According to r2SCAN+rVV10, Bi7Te [P-3m1] has a magnetic moment per atom of 0.00 μ_B/atom.
At the r2SCAN+rVV10 level, ScTa2S6 [P-31m] shows a magnetic moment per atom of 0.11 μ_B/atom.
At the r2SCAN+D4 level, Zn2Te3I4 [P-3m1] shows a magnetic moment per atom of 0.00 μ_B/atom.
According to r²SCAN, Li2Y2MgZr3N7 [R3m] has a magnetic moment per atom of 0.00 μ_B/atom.